First-principles data

Calculations on vanadium (V, which isn't a vacancy) on La's site in hexagonal La2O3 (P-3m1) (charge +1, spin 1/2, about Cs symmetry, nucleus: V with 4 O at 1.77 to 1.86 Å, part of the defect and with the most spin) with DD-PBE0 on HSE06 geometries (remark: transition-metal guests' couplings missed their lab check; the orbital term is left out, and may be large) yield an axial ⁵¹V hyperfine coupling b (A∥ = a + 2b) of -106 MHz.